DFT results

According to HSE06 hybrid DFT, C15 NbCr₂ (+2.4% uniaxial strain along [110], other dimensions held) has a DOS within ~0.2 eV of E_F of 0.578 states/eV per atom, a total energy per atom referenced to zero strain of 8.171 meV atom⁻¹ and an axial stress under uniaxial loading (tensile positive) of 7.759 GPa.